hybrid DFT (HSE06) run on monoclinic indium gallium zinc oxide InGaZnO₄ in P2/m, no. 10, Zn vacancy defect (Vac_{Zn}), Ga and Zn ordered in rows, charge -1, spin 1/2, about Cs symmetry, nucleus: O with 1 Zn at 2.02 Å and 3 In at 2.15 to 2.19 Å, 2.71 Å from the atom with the most spin (remark: this charge is never the stable one) finished: principal ¹⁷O hyperfine value (smallest in size) = 6.86 MHz, principal ¹⁷O hyperfine value (middle in size) = 7.05 MHz, principal ¹⁷O hyperfine value (largest in size) = -25.6 MHz, core-polarization part of the isotropic ¹⁷O hyperfine coupling = 9.11 MHz
r2SCAN+rVV10 run on α-cristobalite SiO₂ (101) with silanol number αOH = 4.9 nm⁻² (single silanols), surface O atom (bonded to Si, and to Ti of the adsorbate; 0.1 Å below the adsorbate-free surface's top heavy atom) beside reacted Ti(NEtMe)4 (turned into C12H33N4Ti (with H from the slab, on O)), coverage = 0.61/nm2 (remark: other products may be lower) finished: bond length O-Si = 1.59 Å, bond length O-Ti (to the adsorbate) = 1.99 Å